DFT results

When the (O_C + H_i) complex in 4H-silicon carbide (4H polytype, charge 0, spin 1/2, on the quasi-cubic site of C, about C1 symmetry, nucleus: Si with 4 C at 1.88 to 1.89 Å, 2.96 Å from the atom with the most spin) is calculated with PBEsol on HSE06 geometries (remark: this charge is never the stable one; rough, as it's sensitive to the k-mesh; the isotropic part lacks core polarization), the isotropic ²⁹Si hyperfine parameter A_iso is -12.7 MHz and the ²⁹Si anisotropic HFCC A_aniso (A∥ = A_iso + 2A_aniso) is -1.81 MHz.